First-principles data

crystal, theory, remark, step-edge diffusion hop rate per path along the lower side of the step at 25 °C [s⁻¹], step-edge diffusion hop rate per path along the lower side of the step at 100 °C [s⁻¹], step-edge diffusion hop rate per path along the lower side of the step at 250 °C [s⁻¹], step-edge diffusion hop rate per path along the lower side of the step at 400 °C [s⁻¹]
"a single Cu adatom at an A step (with a square microfacet), with Sn in every second site of its edge, of Cu(111)", transition-state theory on PBEsol with r2SCAN+rVV10's prefactor, "the same calculation in r2SCAN+rVV10 missed its lab check on barriers; the adatom is metastable, as it's lower once it enters or rearranges the surface; the added element's arrangement is assumed", 6.8e+07, 5.9e+08, 7e+09, 2.7e+10